First-principles data

gaseous SnMe3(NEt2)⁻, doublet, anion of: (diethylamido)trimethyltin / ωB97X-D3(BJ) (remark: the ion is at best metastable) / net atomic charge of tin in the Hirshfeld scheme 0.28 e / lowest net Hirshfeld charge of an individual CH₃ ligand -0.31 e / highest Hirshfeld charge on any one methyl ligand -0.25 e / Hirshfeld partial charge on the diethylamino group -0.47 e / Hirshfeld Nα − Nβ for the Sn atom 0.47 / lowest net spin Nα − Nβ on one Me ligand (Hirshfeld partitioning) 0.01
gaseous SnEt, name: ethyltin / ωB97X-D3(BJ) / net atomic charge of tin in the Hirshfeld scheme 0.18 e / total Hirshfeld charge of the C₂H₅ ligand -0.18 e / Hirshfeld Nα − Nβ for the Sn atom 0.92 / ethyl group Hirshfeld spin population 0.08
gaseous SnH2(NH3), name: amminedihydridotin / ωB97X-D3(BJ) / net atomic charge of tin in the Hirshfeld scheme 0.04 e / Hirshfeld atomic charge of each terminal H bound to the Sn centre -0.16 e / ammine ligand charge (Hirshfeld) 0.27 e
gaseous SnOBr⁺, singlet, rearranged, cation of: bromooxotin / ωB97X-D3(BJ) / net atomic charge of tin in the Hirshfeld scheme 0.97 e / net atomic charge of oxygen in the Hirshfeld scheme -0.26 e / net atomic charge of bromine in the Hirshfeld scheme 0.29 e
gaseous SnCl4(NMe3), name: tetrachloro(trimethylamine)tin / ωB97X-D3(BJ) / net atomic charge of tin in the Hirshfeld scheme 0.52 e / lowest Hirshfeld (stockholder) charge at any one chlorine centre -0.23 e / highest net charge on an individual chlorine atom from Hirshfeld population analysis -0.18 e / Hirshfeld charge on the trimethylamine ligand 0.24 e
gaseous SnH3Ph⁺, doublet, cation of: trihydrido(phenyl)tin / ωB97X-D3(BJ) / net atomic charge of tin in the Hirshfeld scheme 0.51 e / Hirshfeld atomic charge of each terminal H bound to the Sn centre -0.05 e / Hirshfeld charge on the phenyl ligand 0.63 e / Hirshfeld Nα − Nβ for the Sn atom 0.04 / Hirshfeld spin population of each monatomic H ligand on the central Sn 0 / Hirshfeld spin population on the phenyl ligand 0.94
gaseous SnHBr3⁻, doublet, anion of: tribromohydridotin / ωB97X-D3(BJ) / net atomic charge of tin in the Hirshfeld scheme 0.23 e / net atomic charge of hydrogen in the Hirshfeld scheme -0.11 e / Hirshfeld charge on each Br atom -0.37 e / Hirshfeld Nα − Nβ for the Sn atom 0.41 / Hirshfeld Nα − Nβ for the H atom 0.05 / Hirshfeld spin population per Br atom 0.18
gaseous SnMeBr, name: bromo(methyl)tin / ωB97X-D3(BJ) / net atomic charge of tin in the Hirshfeld scheme 0.40 e / total Hirshfeld charge of the methyl group -0.16 e / net atomic charge of bromine in the Hirshfeld scheme -0.24 e
gaseous SnH2F, name: fluorodihydridotin / ωB97X-D3(BJ) / net atomic charge of tin in the Hirshfeld scheme 0.46 e / Hirshfeld charge on each H atom -0.07 e / net atomic charge of fluorine in the Hirshfeld scheme -0.32 e / Hirshfeld Nα − Nβ for the Sn atom 0.75 / Hirshfeld spin population per H atom 0.10 / Hirshfeld Nα − Nβ for the F atom 0.06
gaseous SnH2(OH2), name: aquadihydridotin / ωB97X-D3(BJ) / net atomic charge of tin in the Hirshfeld scheme 0.13 e / Hirshfeld atomic charge of each terminal H bound to the Sn centre -0.16 e / Hirshfeld charge on the aqua ligand 0.19 e
gaseous SnCl(OH)2, name: chlorodihydroxotin / ωB97X-D3(BJ) / net atomic charge of tin in the Hirshfeld scheme 0.60 e / net atomic charge of chlorine in the Hirshfeld scheme -0.22 e / Hirshfeld group charge of each hydroxido ligand -0.19 e / Hirshfeld Nα − Nβ for the Sn atom 0.58 / Hirshfeld Nα − Nβ for the Cl atom 0.14 / Hirshfeld spin population on each OH ligand 0.14
gaseous Sn(CF3), name: (trifluoromethyl)tin / ωB97X-D3(BJ) / net atomic charge of tin in the Hirshfeld scheme 0.28 e / Hirshfeld charge on the CF₃ group -0.28 e / Hirshfeld Nα − Nβ for the Sn atom 0.94 / Hirshfeld spin population on the CF3 ligand 0.06
gaseous Sn(NEtMe)3, name: tris(ethylmethylamido)tin / ωB97X-D3(BJ) / net atomic charge of tin in the Hirshfeld scheme 0.43 e / Hirshfeld charge on each ethylmethylamido ligand -0.14 e / Hirshfeld Nα − Nβ for the Sn atom 0.46 / Hirshfeld spin population on each ethylmethylamido ligand 0.19
gaseous SnCl2(OtBu)⁺, singlet, cation of: (tert-butoxo)dichlorotin / ωB97X-D3(BJ) (remark: the ion is at best metastable) / net atomic charge of tin in the Hirshfeld scheme 0.88 e / Hirshfeld charge on each Cl atom 0.00 e / net charge on the t-BuO group from Hirshfeld population analysis 0.11 e
gaseous SnMe3(CF3)⁺, doublet, cation of: trimethyl(trifluoromethyl)tin / ωB97X-D3(BJ) / net atomic charge of tin in the Hirshfeld scheme 0.67 e / net Hirshfeld charge of each methyl (CH3) ligand 0.02 e / Hirshfeld charge on the CF₃ group 0.26 e / Hirshfeld Nα − Nβ for the Sn atom 0.13 / spin population (Hirshfeld) of each Me ligand 0.02 / Hirshfeld spin population on the CF3 ligand 0.81
gaseous SnMe3(tBu)⁺, doublet, cation of: (tert-butyl)trimethyltin / ωB97X-D3(BJ) / net atomic charge of tin in the Hirshfeld scheme 0.63 e / net Hirshfeld charge of each methyl (CH3) ligand -0.01 e / total Hirshfeld charge of the C(CH₃)₃ moiety 0.41 e / Hirshfeld Nα − Nβ for the Sn atom 0.18 / spin population (Hirshfeld) of each Me ligand 0.03 / Hirshfeld spin population on the tert-butyl ligand 0.74